Calculated properties

Compound; Symmetry; Case; Method; Remark; b(⁹¹Zr) (axial hf coupling, A∥ = a + 2b) [MHz]
monoclinic ordered Hf₀.₅Zr₀.₅O₂; Pc, #7; defect pair of an oxygen self-interstitial and hydrogen at an interstitial site, polar orthorhombic phase, Hf and Zr in alternate (001) planes, charge 0, spin 1/2, about C1 symmetry, nucleus: Zr with 7 O at 2.10 to 2.24 Å, 3.6 Å from the atom with the most spin; PBEsol on HSE06 geometries; "this charge is never the stable one; the isotropic part lacks core polarization"; -0.91
monoclinic zirconia; -; carbon at an interstitial site, charge +3, spin 1/2, about C1 symmetry, nucleus: Zr with 7 O at 2.03 to 2.25 Å and 1 C at 2.65 Å, 2.65 Å from the atom with the most spin; r2SCAN on HSE06 geometries; "this charge is never the stable one; the isotropic part lacks core polarization; in a test radical the isotropic part was over 25% off the all-electron value"; 0.67